Calculated properties

DFT (r2SCAN) run on O vacancy near the interface of SiO2 on polar 4H-SiC surfaces, 0.7 Å into the amorphous SiO2 from interface 2, the C face, (000-1), of 4H-SiC against SiO2, at a site bonded to 1 C + 1 Si (remark: one site in one model; the same calculation in HSE06 missed its lab check) finished: effective correlation energy U for defect charge q = 0 = 4.31 eV
HISS run on an interstitial O2 molecule in amorphous InGaZnO4 of low density (4.75 g/cm³), at a site beside a void where it rests at charge 0 as a triplet O2 molecule, with O bonded to no metal, and O bonded to no metal (remark: a learned potential made the glass; not checked against measurements, and a related check on crystals missed; one site in one model) finished: correlation energy U including structural relaxation = 0.27 eV